Computed values

When ordered MoS1.5Te0.5 (Imm2, orthorhombic) (uniaxial strain ε = -0.8% along [100]) is calculated with PBE+D3(BJ) (remark: doubtful: the gap is so narrow that the bands may be inverted), the hole mass (harmonic mean over directions) is 1.880 m_e.
We ran PET-OMAD-S (machine-learned potential) on a 2D sheet of BiSbTe3 and found that its lowest optical phonon at the zone centre (negative if imaginary) is 40.60 cm⁻¹.